Ag3Sn5 (space group Pmmm) by r2SCAN+SOC (remark: doubtful) => density of electronic states g(E) within roughly 0.2 eV on either side of the Fermi level 0.317 states/eV per atom
Mo3Ti3C4 (space group No. 156) by DFT (r2SCAN) => density of electronic states g(E) within roughly 0.2 eV on either side of the Fermi level 0.688 states/eV per atom
GaCa3 (space group No. 123) by DFT-LDA => density of electronic states g(E) within roughly 0.2 eV on either side of the Fermi level 0.850 states/eV per atom, average v_F 3.586 10⁵ m/s, G_H 18.06 GPa, modulus of elasticity (Hill average) 44.65 GPa, elastic stiffness constant C11 57.77 GPa, elastic stiffness constant C12 7.64 GPa
NbF4 (space group I4/mmm) by HISS+SOC => density of electronic states g(E) within roughly 0.2 eV on either side of the Fermi level 0.268 states/eV per atom